Calculated properties

| formula | symmetry | system | functional | remark | energy of substitution [eV] |
|---|---|---|---|---|---|
| CrIr | P-6m2, hexagonal | Pd dopant on an Ir site (PdIr), 1 out of 18 | r2SCAN+rVV10 | - | 1.01 |
| Au2Cu | I4/mmm, tetragonal | Hg dopant on an Au site (HgAu), 1 out of 18 | OFR2 | doubtful: it includes the strain energy of another functional's geometry | 0.28 |